Computed values

r2SCAN+rVV10 gives Nb_6 cluster supported on a MoSe2 monolayer (lowest-energy 3D or upright configuration) a minimum Nb–Nb distance within the cluster of 2.57 Å, a d_min to surface Se of 2.54 Å, a total Bader charge of the cluster of 1.89 e, a Σm_Hirshfeld over the cluster atoms (spin only) of 1.8 μB and an E_adh (vs. isolated cluster at its as-adsorbed geometry, positive if bound) of 6.50 eV.